Calculated properties

Q: What does DFT-PBE give for NbZrPb2O6 (P4mm, No. 99) (-1.2% biaxial strain in the (001) plane)?
A: The electronic density of states near the Fermi level (within about 0.2 eV) is 0.274 states/eV per atom.

Q: What does DFT-PBEsol give for TiGeO4 (Cmmm)?
A: The mass density is 5.165 g/cm³, the mean nearest-neighbour (NN) spacing is 1.910 Å, the lattice parameter a is 6.393 Å, the length of lattice vector b is 6.420 Å, the c-axis length is 2.890 Å and the mean distance between the germanium site and the 6 closest atoms is 1.905 Å.

Q: What does DFT-PBEsol give for fluorite-type cobalt disilicide (Fm-3m, No. 225) (+1.6% biaxial strain in the (001) plane) (remark: without LO-TO splitting)?
A: The top zone-centre optical mode is 359 cm⁻¹.

Q: What does DFT-PBEsol give for Cd4SeTe3 (R3m, No. 160) (+3% biaxial strain in the (10-10) plane)?
A: The volume is 33.6 Å³ per atom.

Q: What does DFT-PBE give for InGa3P4 (R3m) (+1.2% uniaxial strain along [1-100])?
A: The volume is 22.4 Å³ per atom.

Q: What does DFT-r2SCAN give for InAu2 (P63/mmc, No. 194)?
A: The volume is 19.1 Å³ per atom.

Task: estimate the DFT-PBEsol result for MgB2ZrO6 (R-3, No. 148).
Answer: calculated band-gap energy 4.17 eV

Task: estimate the DFT (LDA) result for MnZn6O8 (Fm-3m, No. 225).
Answer: softest optical mode frequency at q = 0 (negative if unstable) 75.55 cm⁻¹

Task: estimate the DFT (LDA) result for VSSe (P3m1, No. 156) (remark: doubtful).
Answer: electronic density of states near the Fermi level (within about 0.2 eV) 0.770 states/eV per atom and maximum local spin moment 0.062 μ_B

Task: estimate the DFT-PBE result for TiS2 (titanium disulphide) (Fm-3m, No. 225) (at 4 GPa).
Answer: calculated band-gap energy 0.00 eV
Experiment gives TiS2 (P-3m1) at ambient pressure a band gap of 0.2 eV (approximate, degenerate semiconductor).

Q: What does DFT-PBE give for wurtzite CdTe (P63mc)?
A: The softest optical mode frequency at q = 0 (negative if unstable) is 28.15 cm⁻¹.

Q: What does rev-vdW-DF2 give for SnTl2Te3 (C2/m, No. 12) (-2.4% biaxial strain in the (001) plane)?
A: The E_strain is 6.134 meV/atom and the ⟨σ∥⟩ (tension positive) is -1.163 GPa.

Task: estimate the LAK result for AlGaP2 (Cm, No. 8) (Cm order with 44% unlike pairs) (remark: doubtful: it includes the strain energy of another functional's geometry).
Answer: E_f -0.66 eV/atom

Q: What does DFT-HSE06 give for a sheet of SnGeRhVTe6 (+2.4% biaxial strain in its plane)?
A: The magnetic moment per atom is 0.20 μB/atom.

Q: What does DFT (LDA) give for Ge2SSe (R-3m, No. 166)?
A: The elastic stiffness coefficient c44 is 77.46 GPa, the Hill-averaged Poisson ratio is 0.208, the polycrystalline longitudinal sound velocity is 5.238 km/s, the shear sound speed (polycrystalline) is 3.181 km/s and the ΘD (elastic) is 382.8 K.

Task: estimate the DFT (LDA) result for CaCuH3 (Pm-3m).
Answer: electronic density of states near the Fermi level (within about 0.2 eV) 0.040 states/eV per atom